DFT results

Calculations on the aqueous oxidation of the Ge-H bond of GeH2(GeH3)-H (a cluster model of germanium) by peracetic acid with HF (extra explicit H2O: 3, etchant: 1 M and preassociated, oxidation: single-step) with PBE0-D3(BJ)/SMD//B3LYP-D4 (remark: this method missed its lab check) yield a free energy of the pre-reaction complex with respect to the isolated reactants at 25 °C of 23.3 kJ mol⁻¹, a Gibbs energy of activation Δ‡G from separate reactants (T = 25 °C, making Ge–O and H–O, breaking Ge–H and O–O, transferring 2 H) of 100.4 kJ mol⁻¹ and a product-complex free energy at 25 °C, referenced to the free reactants of -350.4 kJ mol⁻¹.

With ωB97M-V/SMD//B3LYP-D4, we obtain for the aqueous cleavage of the Si-H bond of SiH(GeH3)2-H (a cluster model of SiGe) by water (helped by NH3) (3 further explicit waters, etchant at 1 mol/L, associative path) (remark: this method missed its lab check) a free energy of the pre-reaction complex with respect to the isolated reactants at 25 °C of 28.9 kJ mol⁻¹, a relative Gibbs energy of TS1 (Si-O bond forming and H transfer, 25 °C, separated reactants taken as zero) of 80.7 kJ mol⁻¹, a ΔG of the first intermediate (adduct) vs. separated reactants at 25 °C of 63.5 kJ mol⁻¹, a G_rel of intermediate 2 after bond scission and attachment of a new group to the center (25 °C, reference: separated reactants) of 102.7 kJ mol⁻¹ and a product-complex free energy at 25 °C, referenced to the free reactants of -27.8 kJ mol⁻¹.